Q: What does r2SCAN give for a Ga atom (bonded to 4 O; 2.88 Å from the defect) at an O vacancy (charge +2; the missing O was bonded to 2 Ga; nearest metals Ga at 2.7 Å, Ga at 2.7 Å, Ga at 2.9 Å, Ga at 2.9 Å and Ga at 3.4 Å) in a-In-Ga-O (cation ratio In:Ga = 1:5) (remark: such values missed their lab check; a learned potential made the glass; includes a lasting rearrangement of the glass)?
A: The C_Q(⁷¹Ga) is -24.0 MHz and the quadrupolar asymmetry parameter η_Q is 0.54.

Q: What does r2SCAN give for a Ga atom (bonded to 4 O; 3.40 Å from the defect) at interstitial H (charge -1; as a hydroxyl; nearest metals Ga at 2.4 Å, Ga at 2.5 Å, Ga at 2.8 Å, Ga at 3.0 Å and Ga at 3.0 Å) in amorphous Ga2O3 (remark: such values missed their lab check; a learned potential made the glass; metals trap two of the electrons; includes a lasting rearrangement of the glass)?
A: The C_Q(⁷¹Ga) is -20.2 MHz and the quadrupolar asymmetry parameter η_Q is 0.63.

Q: What does r2SCAN give for a Ga atom (bonded to 4 O; 3.89 Å from the defect) (the higher in coupling of 2 such) at an O vacancy holding one H (charge +1; as H on metal; the missing O was bonded to 1 In and 2 Zn; nearest metals Zn at 1.9 Å, Zn at 1.9 Å, In at 2.8 Å, Ga at 3.2 Å and Ga at 3.4 Å) in amorphous In-Ga-Zn oxide (In:Ga:Zn = 1:1:2) (remark: such values missed their lab check; a learned potential made the glass)?
A: The C_Q(⁷¹Ga) is 28.4 MHz and the quadrupolar asymmetry parameter η_Q is 0.48.

Q: What does LAK on r2SCAN geometries give for a Ga atom (bonded to 4 O; to 6 O without the defect; 2.49 Å from the defect) at an O vacancy holding one H (charge +1; as H on metal; the missing O was bonded to 3 In and 1 Ga; nearest metals In at 2.0 Å, In at 2.4 Å, Ga at 2.5 Å, In at 2.6 Å and In at 2.8 Å) in a-In-Ga-O (cation ratio In:Ga = 3:1) (remark: such values missed their lab check; a learned potential made the glass; includes a lasting rearrangement of the glass)?
A: The C_Q(⁷¹Ga) is 27.7 MHz.

Task: estimate the r2SCAN result for a Ga atom (bonded to 4 O at 1.80 to 1.89 Å) in a-InGaZnO (In:Ga:Zn = 3:2:1) (defect-free, melt-quenched sample 5) (remark: such values missed their lab check; a learned potential made the glass; the sign means little, as η is near 1).
Answer: C_Q(⁷¹Ga) 22.0 MHz and quadrupolar asymmetry parameter η_Q 0.99

Q: What does r2SCAN give for a Ga atom (bonded to 5 O at 1.88 to 2.01 Å) in a-InGaZnO (In:Ga:Zn = 1:2:1) (defect-free, melt-quenched sample 8) (remark: such values missed their lab check; a learned potential made the glass; the sign means little, as η is near 1)?
A: The C_Q(⁷¹Ga) is 10.1 MHz and the quadrupolar asymmetry parameter η_Q is 0.91.

Task: estimate the HSE06 on r2SCAN geometries result for a Ga atom (bonded to 4 O; 3.81 Å from the defect) at an O vacancy holding one H (charge -1; as H on metal; the missing O was bonded to 1 In and 2 Ga; nearest metals Ga at 1.8 Å, Ga at 2.0 Å, In at 2.5 Å, Zn at 3.3 Å and Ga at 3.4 Å) in a-InGaZnO (In:Ga:Zn = 1:4:1) (remark: such values missed their lab check; a learned potential made the glass; it may ionize in a larger cell; metals trap two of the electrons, and in HSE06 such forms are almost never as stable as charge +1).
Answer: C_Q(⁷¹Ga) 13.4 MHz

Q: What does r2SCAN give for a Ga atom (bonded to 4 O at 1.83 to 1.88 Å) (the higher in coupling of 2 such) in a-In-Ga-O (cation ratio In:Ga = 1:2) (defect-free, melt-quenched sample 5) (remark: such values missed their lab check; a learned potential made the glass)?
A: The C_Q(⁷¹Ga) is 11.1 MHz and the quadrupolar asymmetry parameter η_Q is 0.36.